Computed values

BaMg2AgIn [I4mm] | r2SCAN (remark: elastically unstable) | density 4.77 g/cm³